Relaxed structures from a DFT study of Rh(PF3) adsorbed on Si-terminated MnP-type RhSi(011) (axes b < a < c) precovered with 12.6 Si per nm²

They can include metastable forms and reference structures, such as a clean host or a free molecule. Learned potentials proposed many of the starting structures, and made any amorphous part.

A slab (F3PRh49Si68), relaxed in rev-vdW-DF2 with the first 48 atoms held:
121
Lattice="13.2151 0 0 -5.5688 11.9845 0 0 0 25" pbc="T T F"
Si 12.645 1.027 6
Si 5.431 1.414 6
Si 7.949 4.023 6
Si 0.735 4.41 6
Si 3.253 7.019 6
Si 9.255 7.406 6
Si -1.443 10.016 6
Si 4.559 10.403 6
Rh 10.353 0.718 6.726
Rh 1.421 2.201 6.726
Rh 5.657 3.714 6.726
Rh 9.94 5.197 6.726
Rh 0.961 6.71 6.726
Rh 5.244 8.194 6.726
Rh -3.735 9.707 6.726
Rh 0.548 11.19 6.726
Rh 3.475 0.243 6.992
Rh 7.711 1.756 6.992
Rh -1.221 3.239 6.992
Rh 3.015 4.752 6.992
Rh 7.298 6.235 6.992
Rh -1.681 7.748 6.992
Rh 2.602 9.231 6.992
Rh 6.838 10.744 6.992
Si 3.701 2.543 7.718
Si 9.702 2.93 7.718
Si -0.995 5.539 7.718
Si 5.006 5.926 7.718
Si 7.524 8.535 7.718
Si 0.31 8.922 7.718
Si 2.828 11.531 7.718
Si -4.386 11.918 7.718
Si 0.161 2.173 8.795
Si 6.162 2.559 8.795
Si 8.68 5.169 8.795
Si 1.466 5.556 8.795
Si 3.984 8.165 8.795
Si -3.23 8.552 8.795
Si -0.712 11.161 8.795
Si 5.289 11.548 8.795
Rh 6.848 0.35 9.521
Rh 11.084 1.863 9.521
Rh 2.152 3.346 9.521
Rh 6.388 4.859 9.521
Rh -2.544 6.343 9.521
Rh 1.692 7.856 9.521
Rh 5.975 9.339 9.521
Rh -3.004 10.852 9.521
Rh 4.222 1.406 9.796
Rh 8.447 2.919 9.835
Rh -0.481 4.398 9.785
Rh 3.76 5.923 9.792
Rh 8.049 7.393 9.793
Rh -0.947 8.911 9.784
Rh 3.346 10.389 9.778
Rh 7.591 11.932 9.762
Si 1.938 1.08 10.507
Si 4.449 3.712 10.475
Si 10.449 4.089 10.483
Si -0.28 6.709 10.513
Si 5.796 7.047 10.526
Si 8.242 9.713 10.452
Si 1.077 10.065 10.48
Si 9.081 0.702 10.561
Si 5.65 0.417 11.613
Si 11.607 0.786 11.56
Si 0.914 3.407 11.578
Si 9.438 6.37 11.627
Si 2.246 6.776 11.584
Si 4.75 9.35 11.556
Si -2.479 9.758 11.605
Si 6.961 3.797 11.669
Rh 6.769 10.605 12.221
Rh -1.374 3.051 12.344
Rh 2.916 4.566 12.315
Rh 3.319 0.102 12.389
Rh -1.779 7.55 12.379
Rh 2.483 9.066 12.387
Rh 7.626 1.553 12.514
Rh 4.939 2.599 12.546
Rh 7.186 6.126 12.514
Rh 8.745 8.561 12.503
Rh -0.218 10.079 12.455
Rh 0.665 1.123 12.632
Rh 9.214 4.061 12.561
Rh 0.264 5.573 12.602
Rh 4.508 7.059 12.588
Rh 4.11 11.526 12.633
Si 5.239 4.856 13.224
Si 2.586 2.351 13.265
Si -2.058 5.336 13.338
Si 0.516 7.934 13.288
Si 6.443 8.386 13.278
Si -4.168 10.842 13.282
Si 1.733 11.243 13.28
Si 10.012 1.811 13.374
Si -0.586 2.228 14.412
Si 1.892 5.418 14.435
Si 5.614 10.398 14.377
Si 3.097 7.589 14.522
Si 3.294 9.928 14.73
Si -1.963 11.26 14.684
Si 6.781 1.181 14.808
Si 4.47 1.47 14.786
Si 8.935 4.917 14.831
Si -2.109 7.749 14.824
Si 7.351 11.911 14.844
Rh 3.656 3.748 14.925
Si -0.272 4.516 14.985
Si 7.36 6.683 15.016
Si 8.893 8.543 15.007
Si -0.366 9.48 15.013
Si 8.657 2.594 15.078
Si 4.92 6.135 15.224
Si -2.217 5.612 15.886
Si -4.04 10.746 15.864
Si 1.482 10.968 15.854
P 3.09 3.511 16.997
F 1.917 2.509 17.35
F 2.568 4.745 17.838
F 4.138 2.978 18.056

A slab (F3PRh49Si68), relaxed in rev-vdW-DF2 with the first 48 atoms held:
121
Lattice="13.2151 0 0 -5.5688 11.9845 0 0 0 25" pbc="T T F"
Si 12.645 1.027 6
Si 5.431 1.414 6
Si 7.949 4.023 6
Si 0.735 4.41 6
Si 3.253 7.019 6
Si 9.255 7.406 6
Si -1.443 10.016 6
Si 4.559 10.403 6
Rh 10.353 0.718 6.726
Rh 1.421 2.201 6.726
Rh 5.657 3.714 6.726
Rh 9.94 5.197 6.726
Rh 0.961 6.71 6.726
Rh 5.244 8.194 6.726
Rh -3.735 9.707 6.726
Rh 0.548 11.19 6.726
Rh 3.475 0.243 6.992
Rh 7.711 1.756 6.992
Rh -1.221 3.239 6.992
Rh 3.015 4.752 6.992
Rh 7.298 6.235 6.992
Rh -1.681 7.748 6.992
Rh 2.602 9.231 6.992
Rh 6.838 10.744 6.992
Si 3.701 2.543 7.718
Si 9.702 2.93 7.718
Si -0.995 5.539 7.718
Si 5.006 5.926 7.718
Si 7.524 8.535 7.718
Si 0.31 8.922 7.718
Si 2.828 11.531 7.718
Si -4.386 11.918 7.718
Si 0.161 2.173 8.795
Si 6.162 2.559 8.795
Si 8.68 5.169 8.795
Si 1.466 5.556 8.795
Si 3.984 8.165 8.795
Si -3.23 8.552 8.795
Si -0.712 11.161 8.795
Si 5.289 11.548 8.795
Rh 6.848 0.35 9.521
Rh 11.084 1.863 9.521
Rh 2.152 3.346 9.521
Rh 6.388 4.859 9.521
Rh -2.544 6.343 9.521
Rh 1.692 7.856 9.521
Rh 5.975 9.339 9.521
Rh -3.004 10.852 9.521
Rh 4.222 1.406 9.796
Rh 8.447 2.919 9.835
Rh -0.481 4.398 9.785
Rh 3.76 5.923 9.793
Rh 8.049 7.393 9.793
Rh -0.947 8.911 9.784
Rh 3.346 10.389 9.778
Rh 7.591 11.932 9.762
Si 1.938 1.08 10.507
Si 4.45 3.712 10.475
Si 10.449 4.09 10.483
Si -0.28 6.709 10.513
Si 5.796 7.048 10.526
Si 8.242 9.713 10.452
Si 1.077 10.065 10.481
Si 9.081 0.702 10.561
Si 5.65 0.416 11.613
Si 11.607 0.785 11.56
Si 0.913 3.407 11.578
Si 9.438 6.369 11.627
Si 2.246 6.775 11.584
Si 4.75 9.35 11.556
Si -2.479 9.758 11.605
Si 6.96 3.797 11.669
Rh 6.769 10.605 12.221
Rh -1.375 3.051 12.343
Rh 2.916 4.565 12.315
Rh 3.319 0.103 12.39
Rh -1.78 7.549 12.379
Rh 2.483 9.065 12.386
Rh 7.626 1.553 12.514
Rh 4.939 2.598 12.546
Rh 7.185 6.126 12.514
Rh 8.745 8.561 12.502
Rh -0.219 10.079 12.456
Rh 0.664 1.122 12.632
Rh 9.213 4.061 12.561
Rh 0.264 5.573 12.602
Rh 4.508 7.059 12.588
Rh 4.11 11.525 12.632
Si 5.239 4.855 13.223
Si 2.586 2.352 13.264
Si -2.058 5.335 13.338
Si 0.516 7.933 13.288
Si 6.443 8.386 13.278
Si -4.169 10.841 13.281
Si 1.733 11.243 13.28
Si 10.012 1.811 13.374
Si -0.589 2.227 14.411
Si 1.891 5.416 14.435
Si 5.614 10.397 14.377
Si 3.096 7.589 14.522
Si 3.293 9.927 14.729
Si -1.963 11.26 14.684
Si 6.78 1.18 14.807
Si 4.469 1.47 14.786
Si 8.935 4.917 14.832
Si -2.11 7.749 14.824
Si 7.35 11.91 14.843
Rh 3.658 3.749 14.925
Si -0.274 4.515 14.985
Si 7.361 6.683 15.015
Si 8.893 8.544 15.005
Si -0.366 9.48 15.013
Si 8.656 2.594 15.078
Si 4.92 6.137 15.222
Si -2.218 5.612 15.886
Si -4.04 10.747 15.863
Si 1.482 10.968 15.854
P 3.098 3.518 16.999
F 1.919 2.522 17.355
F 2.585 4.754 17.841
F 4.145 2.98 18.055

A slab (F3PRh49Si68), relaxed in rev-vdW-DF2 with the first 48 atoms held:
121
Lattice="13.2151 0 0 -5.5688 11.9845 0 0 0 25" pbc="T T F"
Si 12.645 1.027 6
Si 5.431 1.414 6
Si 7.949 4.023 6
Si 0.735 4.41 6
Si 3.253 7.019 6
Si 9.255 7.406 6
Si -1.443 10.016 6
Si 4.559 10.403 6
Rh 10.353 0.718 6.726
Rh 1.421 2.201 6.726
Rh 5.657 3.714 6.726
Rh 9.94 5.197 6.726
Rh 0.961 6.71 6.726
Rh 5.244 8.194 6.726
Rh -3.735 9.707 6.726
Rh 0.548 11.19 6.726
Rh 3.475 0.243 6.992
Rh 7.711 1.756 6.992
Rh -1.221 3.239 6.992
Rh 3.015 4.752 6.992
Rh 7.298 6.235 6.992
Rh -1.681 7.748 6.992
Rh 2.602 9.231 6.992
Rh 6.838 10.744 6.992
Si 3.701 2.543 7.718
Si 9.702 2.93 7.718
Si -0.995 5.539 7.718
Si 5.006 5.926 7.718
Si 7.524 8.535 7.718
Si 0.31 8.922 7.718
Si 2.828 11.531 7.718
Si -4.386 11.918 7.718
Si 0.161 2.173 8.795
Si 6.162 2.559 8.795
Si 8.68 5.169 8.795
Si 1.466 5.556 8.795
Si 3.984 8.165 8.795
Si -3.23 8.552 8.795
Si -0.712 11.161 8.795
Si 5.289 11.548 8.795
Rh 6.848 0.35 9.521
Rh 11.084 1.863 9.521
Rh 2.152 3.346 9.521
Rh 6.388 4.859 9.521
Rh -2.544 6.343 9.521
Rh 1.692 7.856 9.521
Rh 5.975 9.339 9.521
Rh -3.004 10.852 9.521
Rh 4.222 1.406 9.796
Rh 8.447 2.919 9.835
Rh -0.481 4.398 9.785
Rh 3.76 5.923 9.793
Rh 8.049 7.393 9.793
Rh -0.948 8.911 9.784
Rh 3.346 10.389 9.778
Rh 7.591 11.932 9.762
Si 1.939 1.08 10.507
Si 4.45 3.712 10.475
Si 10.449 4.089 10.483
Si -0.281 6.709 10.513
Si 5.796 7.048 10.526
Si 8.242 9.713 10.453
Si 1.077 10.065 10.48
Si 9.081 0.702 10.561
Si 5.65 0.416 11.612
Si 11.607 0.786 11.56
Si 0.914 3.407 11.578
Si 9.439 6.369 11.626
Si 2.245 6.775 11.584
Si 4.75 9.35 11.556
Si -2.479 9.757 11.605
Si 6.96 3.797 11.669
Rh 6.769 10.606 12.223
Rh -1.374 3.051 12.345
Rh 2.916 4.565 12.315
Rh 3.319 0.102 12.389
Rh -1.78 7.549 12.38
Rh 2.483 9.065 12.385
Rh 7.625 1.553 12.513
Rh 4.939 2.598 12.547
Rh 7.186 6.125 12.513
Rh 8.745 8.561 12.503
Rh -0.219 10.078 12.455
Rh 0.665 1.122 12.631
Rh 9.214 4.06 12.56
Rh 0.264 5.573 12.602
Rh 4.507 7.059 12.588
Rh 4.11 11.525 12.633
Si 5.239 4.855 13.223
Si 2.586 2.351 13.264
Si -2.058 5.335 13.338
Si 0.517 7.933 13.288
Si 6.442 8.385 13.278
Si -4.168 10.841 13.281
Si 1.732 11.243 13.279
Si 10.011 1.811 13.374
Si -0.585 2.227 14.411
Si 1.892 5.417 14.435
Si 5.613 10.396 14.379
Si 3.096 7.589 14.522
Si 3.292 9.928 14.728
Si -1.964 11.261 14.685
Si 6.78 1.181 14.807
Si 4.469 1.47 14.788
Si 8.935 4.917 14.83
Si -2.111 7.75 14.825
Si 7.35 11.909 14.842
Rh 3.657 3.748 14.925
Si -0.272 4.515 14.986
Si 7.36 6.683 15.015
Si 8.892 8.544 15.007
Si -0.367 9.481 15.012
Si 8.657 2.593 15.078
Si 4.919 6.135 15.223
Si -2.217 5.612 15.886
Si -4.041 10.748 15.864
Si 1.481 10.967 15.853
P 3.1 3.515 16.999
F 1.936 2.504 17.36
F 2.572 4.746 17.839
F 4.157 2.994 18.055

A slab (F3PRh49Si68), relaxed in rev-vdW-DF2 with the first 48 atoms held:
121
Lattice="13.2151 0 0 -5.5688 11.9845 0 0 0 25" pbc="T T F"
Si 12.645 1.027 6
Si 5.431 1.414 6
Si 7.949 4.023 6
Si 0.735 4.41 6
Si 3.253 7.019 6
Si 9.255 7.406 6
Si -1.443 10.016 6
Si 4.559 10.403 6
Rh 10.353 0.718 6.726
Rh 1.421 2.201 6.726
Rh 5.657 3.714 6.726
Rh 9.94 5.197 6.726
Rh 0.961 6.71 6.726
Rh 5.244 8.194 6.726
Rh -3.735 9.707 6.726
Rh 0.548 11.19 6.726
Rh 3.475 0.243 6.992
Rh 7.711 1.756 6.992
Rh -1.221 3.239 6.992
Rh 3.015 4.752 6.992
Rh 7.298 6.235 6.992
Rh -1.681 7.748 6.992
Rh 2.602 9.231 6.992
Rh 6.838 10.744 6.992
Si 3.701 2.543 7.718
Si 9.702 2.93 7.718
Si -0.995 5.539 7.718
Si 5.006 5.926 7.718
Si 7.524 8.535 7.718
Si 0.31 8.922 7.718
Si 2.828 11.531 7.718
Si -4.386 11.918 7.718
Si 0.161 2.173 8.795
Si 6.162 2.559 8.795
Si 8.68 5.169 8.795
Si 1.466 5.556 8.795
Si 3.984 8.165 8.795
Si -3.23 8.552 8.795
Si -0.712 11.161 8.795
Si 5.289 11.548 8.795
Rh 6.848 0.35 9.521
Rh 11.084 1.863 9.521
Rh 2.152 3.346 9.521
Rh 6.388 4.859 9.521
Rh -2.544 6.343 9.521
Rh 1.692 7.856 9.521
Rh 5.975 9.339 9.521
Rh -3.004 10.852 9.521
Rh 3.346 10.396 9.732
Rh 4.207 1.392 9.784
Rh 8.456 2.921 9.807
Rh -0.473 4.411 9.774
Rh 3.768 5.918 9.78
Rh 8.043 7.397 9.811
Rh -0.948 8.91 9.789
Rh 7.584 11.925 9.787
Si 4.469 3.686 10.497
Si 10.447 4.093 10.488
Si -0.283 6.705 10.539
Si 8.253 9.715 10.47
Si 1.067 10.079 10.465
Si 9.113 0.696 10.565
Si 1.935 1.071 10.556
Si 5.774 7.038 10.569
Si 4.755 9.425 11.539
Si 5.615 0.409 11.588
Si 11.622 0.815 11.592
Si 0.925 3.386 11.575
Si 6.948 3.807 11.643
Si 9.454 6.394 11.627
Si 2.254 6.785 11.57
Si -2.459 9.787 11.609
Rh 2.935 4.552 12.22
Rh -1.348 3.135 12.306
Rh 2.513 9.151 12.254
Rh 6.77 10.603 12.33
Rh 3.321 0.112 12.424
Rh 7.633 1.573 12.405
Rh -1.746 7.566 12.426
Rh 8.78 8.584 12.538
Rh -0.214 10.057 12.473
Rh 4.963 2.586 12.607
Rh 9.198 4.077 12.568
Rh 0.324 5.587 12.64
Rh 7.167 6.109 12.556
Rh 0.668 1.149 12.678
Rh 4.479 7.102 12.684
Rh 4.13 11.592 12.706
Si 6.454 8.365 13.158
Si 1.707 11.32 13.229
Si 5.241 4.834 13.309
Si -2.061 5.361 13.303
Si 0.577 7.93 13.317
Si -4.118 10.868 13.313
Si 2.612 2.436 13.448
Si 10.013 1.864 13.49
Si -0.89 2.103 14.427
Si 1.929 4.721 14.411
Si 2.74 7.882 14.375
Si 6.492 1.499 14.545
Si 5.629 10.431 14.458
Si 3.282 10.158 14.712
Si -1.949 11.354 14.723
Si 8.809 5.058 14.767
Si -0.387 4.341 14.882
Si -1.902 7.777 14.893
Si 7.41 11.875 14.856
Si 8.463 2.736 15.018
Si 3.986 5.884 15.013
Si 7.467 7.04 14.989
Si 9.155 8.659 15
Si -0.344 9.651 15.016
Si 4.179 1.633 15.057
Rh 5.185 8.07 15.248
Si -2.229 5.604 15.833
Si 1.412 11.216 15.767
Si -3.961 10.812 15.924
P 5.412 8.297 17.42
F 6.523 9.286 17.96
F 5.794 7.055 18.318
F 4.208 8.842 18.288

A slab (F3PRh49Si68), relaxed in rev-vdW-DF2 with the first 48 atoms held:
121
Lattice="13.2151 0 0 -5.5688 11.9845 0 0 0 25" pbc="T T F"
Si 12.645 1.027 6
Si 5.431 1.414 6
Si 7.949 4.023 6
Si 0.735 4.41 6
Si 3.253 7.019 6
Si 9.255 7.406 6
Si -1.443 10.016 6
Si 4.559 10.403 6
Rh 10.353 0.718 6.726
Rh 1.421 2.201 6.726
Rh 5.657 3.714 6.726
Rh 9.94 5.197 6.726
Rh 0.961 6.71 6.726
Rh 5.244 8.194 6.726
Rh -3.735 9.707 6.726
Rh 0.548 11.19 6.726
Rh 3.475 0.243 6.992
Rh 7.711 1.756 6.992
Rh -1.221 3.239 6.992
Rh 3.015 4.752 6.992
Rh 7.298 6.235 6.992
Rh -1.681 7.748 6.992
Rh 2.602 9.231 6.992
Rh 6.838 10.744 6.992
Si 3.701 2.543 7.718
Si 9.702 2.93 7.718
Si -0.995 5.539 7.718
Si 5.006 5.926 7.718
Si 7.524 8.535 7.718
Si 0.31 8.922 7.718
Si 2.828 11.531 7.718
Si -4.386 11.918 7.718
Si 0.161 2.173 8.795
Si 6.162 2.559 8.795
Si 8.68 5.169 8.795
Si 1.466 5.556 8.795
Si 3.984 8.165 8.795
Si -3.23 8.552 8.795
Si -0.712 11.161 8.795
Si 5.289 11.548 8.795
Rh 6.848 0.35 9.521
Rh 11.084 1.863 9.521
Rh 2.152 3.346 9.521
Rh 6.388 4.859 9.521
Rh -2.544 6.343 9.521
Rh 1.692 7.856 9.521
Rh 5.975 9.339 9.521
Rh -3.004 10.852 9.521
Rh 4.211 1.401 9.794
Rh 8.457 2.937 9.82
Rh -0.475 4.386 9.779
Rh 3.762 5.919 9.845
Rh 8.047 7.401 9.796
Rh -0.936 8.936 9.795
Rh 3.345 10.391 9.762
Rh 7.598 11.938 9.767
Si 9.115 0.709 10.535
Si 1.95 1.073 10.543
Si 10.465 4.079 10.489
Si -0.285 6.717 10.46
Si 5.791 7.056 10.531
Si 8.262 9.714 10.467
Si 1.087 10.071 10.486
Si 4.435 3.692 10.558
Si 5.629 0.441 11.591
Si 11.642 0.816 11.579
Si 0.982 3.372 11.601
Si 9.418 6.373 11.612
Si 2.24 6.791 11.591
Si 4.747 9.407 11.555
Si -2.472 9.78 11.612
Si 6.926 3.833 11.662
Rh 6.792 10.614 12.218
Rh -1.77 7.537 12.33
Rh 3.361 0.11 12.449
Rh 7.632 1.579 12.39
Rh -1.349 3.061 12.415
Rh 7.138 6.14 12.445
Rh 2.489 9.125 12.37
Rh 9.201 4.083 12.542
Rh 2.923 4.607 12.518
Rh 0.243 5.508 12.471
Rh -0.214 10.073 12.493
Rh 4.472 7.117 12.609
Rh 8.761 8.559 12.556
Rh 4.125 11.576 12.644
Rh 0.721 1.127 12.676
Rh 4.994 2.628 12.661
Si 0.497 7.884 13.175
Si -2.059 5.342 13.323
Si 6.399 8.429 13.284
Si -4.11 10.847 13.31
Si 1.715 11.332 13.269
Si 9.979 1.849 13.375
Si 2.676 2.373 13.402
Si 5.221 4.903 13.388
Si 1.72 5.529 14.393
Si 5.681 10.468 14.387
Si -0.557 2.152 14.453
Si 6.512 1.55 14.56
Si 3.013 7.935 14.576
Si -1.861 11.304 14.746
Si 8.997 4.955 14.814
Si 7.686 6.923 14.848
Si -1.717 7.643 14.802
Si 3.368 10.263 14.769
Si -0.304 4.422 14.934
Si 7.466 11.873 14.906
Si 8.54 2.677 15.008
Si 5.186 6.598 15.038
Si -3.886 8.621 14.959
Si -0.014 9.84 15.007
Si 4.154 1.61 15.1
Rh 0.723 7.563 15.507
Si 1.55 11.443 15.827
Si -2.153 5.577 15.928
Si -3.881 10.754 15.931
P 1.058 7.622 17.753
F 2.316 8.422 18.292
F 1.266 6.296 18.598
F -0.026 8.299 18.691
